First-principles data

When the etch step (*O)3Si(OH) + HF(g) + H2O(g) → (*O)3SiF + H2O(g) + H2O(g) (HF replacing OH, with H2O as the proton's relay) on α-quartz SiO₂(101̄0) surface with 7.6 vicinal Si-OH groups per nm² (1.31 nm² cell) is calculated with transition-state theory on r²SCAN+rVV10 (remark: this method missed its lab check on barriers; the products lie above the transition state; the saddle may be that of another motion), the log10 of the rate constant of crossing the barrier in s⁻¹ (from the adsorbed state, 25 °C) is -7.4, the log10 of the rate constant of crossing the barrier in s⁻¹ (from the adsorbed state, 250 °C) is 1.5 and the log10 of the rate constant of crossing the barrier in s⁻¹ (from the adsorbed state, 600 °C) is 6.3.